Calculated properties

We ran vdW-DF2 on CdScBi in P4/nmm, #129 (remark: without LO-TO splitting) and found that its top zone-centre optical mode is 184 cm^-1.
We ran DFT-LDA on Ca2YS3 in P-3m1, #164 (remark: without LO-TO splitting) and found that its top zone-centre optical mode is 322 cm^-1.
When RuGaF6 in R-3, #148 is calculated with DFT (PBEsol) (remark: without LO-TO splitting), the top zone-centre optical mode is 610 cm^-1.
When Ba4Al6O12Te in I-43m is calculated with MACE-MPA-0 (machine-learned potential) (remark: without LO-TO splitting), the top zone-centre optical mode is 887 cm^-1.
We ran PET-MAD-S 1.6 (machine-learned potential) on ordered Mg0.5Hg0.5SnTe2 in P2/m, #10 (remark: without LO-TO splitting) and found that its top zone-centre optical mode is 178 cm^-1.
When ordered In0.75Ga0.25As0.75Sb0.25 in Amm2, #38 is calculated with MACE-MPA-0 (machine-learned potential) (remark: without LO-TO splitting), the top zone-centre optical mode is 222 cm^-1.
When Ru3Te2 in R32, #155 is calculated with PET-OMat-S (machine-learned potential) (remark: without LO-TO splitting), the top zone-centre optical mode is 202 cm^-1.
When TaSiP in P4/nmm, #129 is calculated with GAM (remark: without LO-TO splitting), the top zone-centre optical mode is 576 cm^-1.
When MgHg3S2Se2 in R3m is calculated with SevenNet-l3i5 (machine-learned potential) (remark: without LO-TO splitting), the top zone-centre optical mode is 276 cm^-1.
We ran DFT (PBEsol) on Ti3Te in Pm-3n, #223 (remark: without LO-TO splitting) and found that its top zone-centre optical mode is 274 cm^-1.
When Ba3TaS6 in C2/m, #12 is calculated with MACE-MPA-0 (machine-learned potential) (remark: without LO-TO splitting), the top zone-centre optical mode is 368 cm^-1.
When HfTiNbGe in P4mm, #99 is calculated with DFT (PBEsol) (remark: without LO-TO splitting), the top zone-centre optical mode is 252 cm^-1.
When BeHg2ZnTe4 in P-4m2, #115 is calculated with PET-MAD-S 1.6+D3(BJ) (machine-learned potential) (remark: without LO-TO splitting), the top zone-centre optical mode is 426 cm^-1.
We ran DFT (PBEsol) on In2O2Te in I4/mmm, #139 (remark: without LO-TO splitting) and found that its top zone-centre optical mode is 537 cm^-1.
We ran rVV10 on V2TiReS8 in Pmm2, #25 (remark: without LO-TO splitting) and found that its top zone-centre optical mode is 428 cm^-1.
When C12H14MnN4O14 in P-1, #2 (at 1 GPa) is calculated with rVV10 (remark: doubtful; without LO-TO splitting), the top zone-centre optical mode is 3545 cm^-1.
We ran PET-OMat-S (machine-learned potential) on LiMgSc8Cd2Zn4 in P2/m, #10 (remark: without LO-TO splitting) and found that its top zone-centre optical mode is 351 cm^-1.
We ran DFT (PBEsol) on rock-salt yttrium arsenide (on the lattice of NpAs) (remark: without LO-TO splitting) and found that its top zone-centre optical mode is 199 cm^-1.
We ran rVV10 on C2H8N4O3 in P21/c, #14 (at 2 GPa) (remark: without LO-TO splitting) and found that its top zone-centre optical mode is 3406 cm^-1.
We ran MACE-MPA-0 (machine-learned potential) on Fe5Pt2 in C2/m, #12 (remark: without LO-TO splitting) and found that its top zone-centre optical mode is 236 cm^-1.
We ran PET-OMat-S (machine-learned potential) on Li2BaGeS3Se in Cm (remark: without LO-TO splitting) and found that its top zone-centre optical mode is 370 cm^-1.
We ran rVV10 on C14N2H6SeS in P1, #1 (at 6 GPa) (remark: doubtful: the cell isn't fully relaxed; without LO-TO splitting) and found that its top zone-centre optical mode is 3229 cm^-1.
When C48H20Cl4 in P-1 (at 2 GPa) is calculated with rVV10 (remark: without LO-TO splitting), the top zone-centre optical mode is 3225 cm^-1.
We ran PET-OMat-S (machine-learned potential) on NbCu7 in Fm-3m, #225 (remark: without LO-TO splitting) and found that its top zone-centre optical mode is 263 cm^-1.
When Ca3GeSe4 in P4/mmm is calculated with DFT (PBEsol) (remark: without LO-TO splitting), the top zone-centre optical mode is 212 cm^-1.
We ran PET-OMat-S (machine-learned potential) on NaRuS2 in P-3m1, #164 (remark: without LO-TO splitting) and found that its top zone-centre optical mode is 278 cm^-1.
We ran DFT (PBEsol) on Ta2VMo5 in I4/mmm, #139 (remark: without LO-TO splitting) and found that its top zone-centre optical mode is 295 cm^-1.
When Ba3ScFe2O9 in P-3m1, #164 is calculated with CHGNet 0.3.0 (machine-learned potential) (remark: without LO-TO splitting), the top zone-centre optical mode is 559 cm^-1.
When Ti2Nb2Ge3 in R-3m, #166 is calculated with MACE-MPA-0 (machine-learned potential) (remark: doubtful: it relaxed to a cell whose proportions differ from the given one's by over 8%; without LO-TO splitting), the top zone-centre optical mode is 255 cm^-1.
We ran r²SCAN+D3(BJ) on AgH4C2N3Te2 in P21/c, #14 (remark: without LO-TO splitting) and found that its top zone-centre optical mode is 3558 cm^-1.
When TiPo in P63/mmc, #194 is calculated with DFT (PBEsol) (remark: without LO-TO splitting), the top zone-centre optical mode is 215 cm^-1.
We ran DFT (PBEsol) on ordered In0.8Al0.2P0.6Sb0.4 in Imm2, #44 (remark: without LO-TO splitting) and found that its top zone-centre optical mode is 356 cm^-1.